Calculated properties

IrNiGeSi in Pmn21, (100) surface, 7.1 Å film by GGA-PBE => computed band gap 0.00 eV
Li2GaPTe in #123 by r²SCAN => computed band gap 0.00 eV
(110) zincblende cadmium telluride surface in #216, 11.6 Å film by HSE06 => computed band gap 2.14 eV; vs observed: bulk CdTe (cubic, F-43m): band gap 1.44 eV (direct)
potassium bismuth sulfide, (11-20)-cut slab, about 10 Å thick, with Ag for the outermost K by HSE06@PBE => computed band gap 1.39 eV